Simulation summary

crystal, case, theory, remark, result
surface-hydroxylated (-111)-oriented monoclinic HfO2 carrying 2.3 terminally bound and 2.3 bridged OH per nm², "reaction O-[C3H9Si]* + MoO2Cl2 → O-MoO2Cl* + [C3H9Si]Cl at a full inhibitor layer of (dimethylamino)trimethylsilane (bound by SiMe3(NMe2) + H* → SiC3H9* + C2H7N; 3.1 per nm²), 1.31 nm² slab cell, gas phase at 10 Pa", transition-state theory on HSE06-D3(BJ)//r²SCAN+rVV10, not checked against measurements; an unconfirmed saddle; with estimated vibrations, Arrhenius activation energy of the reaction from the adsorbed state (400 °C) 0.84 eV; log10 of the rate constant of the reaction from the adsorbed state in s⁻¹ (400 °C) 4.5; log10 of the reverse rate constant in s⁻¹ (400 °C) 0.8; log10 of the reaction probability per collision (400 °C) -9.1
bare TiN(100), "reaction [C6H6N]* + ZnEt2 → Et* + [C6H6N]ZnEt (ZnEt2 = diethylzinc) at a full inhibitor layer of aniline (bound by aniline → C6H6N* + ½ H2; 4.5 per nm²), 1.78 nm² cell, gas at 10 Pa", transition-state theory on rev-vdW-DF2//r²SCAN+rVV10, "not checked against measurements; from a constrained structure, not a true saddle; with estimated vibrations", Arrhenius activation energy of the reaction from the adsorbed state (250 °C) 2.19 eV; log10 of the rate constant of the reaction from the adsorbed state in s⁻¹ (250 °C) -7.8; log10 of the reverse rate constant in s⁻¹ (250 °C) 12.6; log10 of the reaction probability per collision (250 °C) -22.2
"amorphous SiO2 with a methylated surface, used as a model of SiOCH, having 2.8 Si-CH3 and 1.4 OH per square nanometer", "reaction C3H9Si* + HNMe2 → C5H15NSi + H* (HNMe2 = dimethylamine) at a full inhibitor layer of (dimethylamino)trimethylsilane (bound by SiMe3(NMe2) + H* → SiC3H9* + C2H7N; 0.7 per nm²), 1.45 nm² slab cell, gas phase at 10 Pa", transition-state theory on rev-vdW-DF2//r²SCAN+rVV10, r2SCAN+rVV10 missed its lab check on layers' densities and losses; a higher saddle may lie on the way; one patch of a glass that a learned potential made; the slab may have a lower form, Arrhenius activation energy of the reaction from the adsorbed state (250 °C) 1.01 eV; log10 of the rate constant of the reaction from the adsorbed state in s⁻¹ (250 °C) 0.6; log10 of the reverse rate constant in s⁻¹ (250 °C) 7.1; log10 of the reaction probability per collision (250 °C) -12.8